First-principles data

ZrHf3O8 (No. 121) by r2SCAN+rVV10 → net magnetization 0.00 Bohr magnetons per atom
Li2CaI4 (P4122) by r2SCAN → net magnetization 0.00 Bohr magnetons per atom
CuY2Se (No. 63) by r2SCAN → net magnetization 0.00 Bohr magnetons per atom
CrCsN2 (No. 227) by r2SCAN → net magnetization 0.25 Bohr magnetons per atom
ZnV2C (No. 194) by r2SCAN → net magnetization 0.00 Bohr magnetons per atom
GaInCu2S4 (No. 121) by r2SCAN+rVV10 → net magnetization 0.00 Bohr magnetons per atom
ZnLi2SiTe4 (No. 121) by r2SCAN+rVV10 → net magnetization 0.00 Bohr magnetons per atom
MoK2F5 (No. 15) by r2SCAN+U → net magnetization 0.00 Bohr magnetons per atom
TiAlN2 (No. 166) by r2SCAN → net magnetization 0.00 Bohr magnetons per atom
GaMgLa3SrO8 (No. 38) by HSE06 → net magnetization 0.00 Bohr magnetons per atom
SrTeS3 (No. 33) by r2SCAN → net magnetization 0.00 Bohr magnetons per atom
GeSi2Se6 (No. 15) by r2SCAN → net magnetization 0.00 Bohr magnetons per atom
MgNa2GeO4 (No. 7) by r2SCAN → net magnetization 0.00 Bohr magnetons per atom
InCo4Ge3 (No. 146) by r2SCAN → net magnetization 0.38 Bohr magnetons per atom
Au7Tl2 (R-3m) by r2SCAN → net magnetization 0.00 Bohr magnetons per atom
W2FeYO8 (No. 2) by r2SCAN+U → net magnetization 0.00 Bohr magnetons per atom
GaZn3AgS5 (No. 20) by r2SCAN+rVV10 → net magnetization 0.00 Bohr magnetons per atom
Sn2InNa (No. 19) by r2SCAN → net magnetization 0.00 Bohr magnetons per atom
PdNiGe2 (No. 11) by r2SCAN → net magnetization 0.00 Bohr magnetons per atom
C18H14O2N4 (No. 15) by r2SCAN+D4 → net magnetization 0.00 Bohr magnetons per atom
β-silver metavanadate (No. 8) by r2SCAN → net magnetization 0.00 Bohr magnetons per atom
VPrO3 (No. 62) by r2SCAN (remark: 4f moments left out) → net magnetization 0.00 Bohr magnetons per atom
Rh5CaP3 (No. 63) by r2SCAN → net magnetization 0.00 Bohr magnetons per atom
LaPdBi (F-43m) by r2SCANh → net magnetization 0.00 Bohr magnetons per atom